{"compound": "NaNbO2", "space_group": "P63/mmc", "system": "(0001) surface", "method": "r2SCAN+rVV10", "IP [eV]": 2.82}
{"compound": "(001) Al1 O3 Sc1 surface", "space_group": "Pnma, #62", "method": "DFT (r2SCAN)", "IP [eV]": 6.71}
{"compound": "(0001) Bi1 La3 O3 Se3 surface", "space_group": "R-3m, #166", "method": "r2SCAN+rVV10", "IP [eV]": 6.26}
{"compound": "(011) γ-TeO2 surface", "method": "DFT (r2SCAN)", "IP [eV]": 6.34}
{"compound": "(10-12) Ba1 Ca2 O3 surface", "space_group": "P-3m1, #164", "method": "DFT (r2SCAN)", "IP [eV]": 3.72}
{"compound": "(100) Ag2 Se2 Sn1 Te1 surface", "space_group": "Cmc21, #36", "method": "r2SCAN+rVV10", "IP [eV]": 5.41}
{"compound": "(111) O8 Po1 Th3 surface", "space_group": "Pm-3m, #221", "method": "DFT (r2SCAN)", "IP [eV]": 5.89}
{"compound": "(100) F1 Li1 surface", "measured": "F1 Li1 (Fm-3m): ionisation energy 12.3 eV (approximate; called work function, vacuum level to valence band top)", "method": "DFT (r2SCAN)", "IP [eV]": 8.09}